r²SCAN gives ordered Hf0.25Zr0.25Ti0.5O2 (Cmm2, #35) (+1% uniaxial deformation along [100]) (remark: doubtful) an average electron effective mass of 3.27 mₑ.

MS2 predicts that LaBiAl2O6 (I-42m, #121) has an average electron effective mass of 0.30 mₑ.

PBE gives InSc3O6 (Cm) (+3.6% biaxial strain in the (010) plane, other dimensions held) an average electron effective mass of 0.56 mₑ.

vdW-DF-cx gives W4S5Se3 (P3m1) (-1.5% biaxial strain in the (0001) plane, other dimensions held) an average electron effective mass of 0.47 mₑ.

revPBE predicts that Ta2O5 (Pmmn, #59) (+1.5% strain along [001], no Poisson relaxation) has an average electron effective mass of 0.47 mₑ.

PBEsol gives a free-standing 2D crystal of ZrTiSnS6 (lattice parameters set to ZrTiSnSe6 values) an average electron effective mass of 0.85 mₑ.

PBEsol gives Mg2TiGeO6 (R3, #146) ((0001) plane strained biaxially by +1.5%) an average electron effective mass of 1.31 mₑ.

PBE gives TiPBr (P3m1) (remark: doubtful) an average electron effective mass of 1.10 mₑ.

mBJ gives Ga2Al2AsSb3 (R3m) (-2.25% uniaxial strain along [0001]) an average electron effective mass of 0.23 mₑ.

PBE predicts that HfSiC2 (P3m1, #156) (lattice parameters set to TiSiC2 values) has an average electron effective mass of 0.73 mₑ.

PBE gives BaPbZr2O6 (P4/mmm, #123) ((001) plane strained biaxially by -0.5%) an average electron effective mass of 0.91 mₑ.

mBJ predicts that CdZn2S3 (P3m1) (+0.8% biaxial strain in the (0001) plane) has an average electron effective mass of 0.28 mₑ.

r²SCAN+SOC predicts that Pb2SnTiO6 (Fm-3m, #225) ((001) plane strained biaxially by -1.5%) has an average electron effective mass of 0.30 mₑ.

PBE predicts that GeSi5N8 (Pm) has an average electron effective mass of 0.46 mₑ.

PBE predicts that ordered In0.8Al0.2P0.6As0.4 (R3m, #160) ((0001) plane strained biaxially by -0.8%) (remark: doubtful: the gap is so narrow that the bands may be inverted) has an average electron effective mass of 0.03 mₑ.

WC gives Cu3TeS3Cl (R3m, #160) ([1-100]–[11-20] shear strain: +1.5%) an average electron effective mass of 0.56 mₑ.

r²SCAN predicts that ordered Hf0.5Zr0.5GeO4 (I-4, #82) (-3% biaxial (001) strain at constant perpendicular cell length) (remark: doubtful) has an average electron effective mass of 1.26 mₑ.

PBE+D3(BJ) predicts that ordered Mg0.25Zn0.75O (Cm, #8) has an average electron effective mass of 0.22 mₑ.

PBE+D3 gives ordered Ga1.5Al0.5O3 (Cm, #8) an average electron effective mass of 0.26 mₑ.

LAK predicts that ScInN2 (C2) has an average electron effective mass of 0.20 mₑ.

PBE predicts that Rb2SrPbBr6 (P21/c, #14) (-1.2% uniaxial deformation along [100]) has an average electron effective mass of 0.39 mₑ.

LDA gives RbBr (Fm-3m, #225) (lattice parameters set to KBr values) an average electron effective mass of 0.34 mₑ.

GFN1-xTB (tight binding) gives ZrSi5N8 (Pm, #6) (remark: doubtful) an average electron effective mass of 4.71 mₑ.

PBE gives Si2GeO6 (C2, #5) ((001) plane strained biaxially by +1.2%) an average electron effective mass of 0.53 mₑ.

PBEsol gives ordered Hf0.25Zr0.5Ti0.25O2 (Pm, #6) ((100) plane strained biaxially by -2.25%) (remark: doubtful) an average electron effective mass of 3.32 mₑ.

r²SCAN+rVV10 predicts that MgSn3O4 (P4mm, #99) has an average electron effective mass of 0.47 mₑ.

PBEsol predicts that CuBiO2 (Pnma, #62) has an average electron effective mass of 0.83 mₑ.

rev-vdW-DF2 predicts that HfSi5N8 (Pm, #6) has an average electron effective mass of 0.97 mₑ.

PBEsol gives InScAl2O6 (P21/c, #14) an average electron effective mass of 0.37 mₑ.

WC gives Rb3BrI2 (P-3m1, #164) (lattice parameters set to K3BrI2 values) an average electron effective mass of 0.32 mₑ.

r²SCAN+D3(BJ) predicts that I-AuBr (I41/amd, #141) has an average electron effective mass of 0.20 mₑ.

PBEsol predicts that ordered Ba0.5Ca0.5TiO3 (Amm2, #38) has an average electron effective mass of 0.67 mₑ.